Calculated properties

| Crystal | Symmetry | Theory | Volume [Å³ per atom] |
|---|---|---|---|
| orthorhombic CdAsP | #24 | DFT-HSE06 | 23.9 |
| rhombohedral AlSc2Y2N5 | #166 | r2SCAN+rVV10 | 12.0 |
| orthorhombic SnCu2Ag | #38 | DFT-r2SCAN | 15.8 |
| Rb2NaInI2Cl2 | P2/m | HSEsol | 37.5 |